DFT results

compound & system & functional & remark & C_Q(¹¹⁵In) [MHz] & asymmetry parameter η of the electric field gradient tensor \\
\hline
a-InGaZnO$_4$ (cooling rate 3 K/ps) & In atom (bonded to 7 O; 2.92 Å from the defect) at interstitial H (charge -1; as a hydroxyl; nearest metals Zn at 2.5 Å, Ga at 2.7 Å, Ga at 2.8 Å, Zn at 2.8 Å and In at 2.9 Å) & DFT (r2SCAN) & such values missed their lab check, which had only other elements; a learned potential made the glass; metals trap two of the electrons, and in HSE06 such forms are almost never as stable as charge +1 & -126 & 0.47 \\